First-principles data

We ran PBEsol on HSE06 geometries on Mg$_{Al}$-Si$_{Al}$ in wurtzite aluminum nitride (charge +1, spin 1/2, about C1 symmetry, nucleus: Al with 4 N at 1.86 to 1.91 Å, 1.9 Å from the atom with the most spin) (remark: the isotropic part lacks core polarization) and found that its isotropic ²⁷Al HFCC is -15.9 MHz and its ²⁷Al anisotropic hyperfine constant b (A∥ = a + 2b) is 0.72 MHz. When Cl$_{O}$-Zr$_{Al}$ in corundum (alumina) (charge 0, spin 1, about C1 symmetry, nucleus: Al with 6 O at 1.82 to 2.00 Å, 3.72 Å from the atom with the most spin) is calculated with DD-PBE0 on HSE06 geometries (remark: the ground state is unsure; the isotropic part lacks core polarization), the isotropic ²⁷Al HFCC is 9.91 MHz and the ²⁷Al anisotropic hyperfine constant b (A∥ = a + 2b) is 0.57 MHz.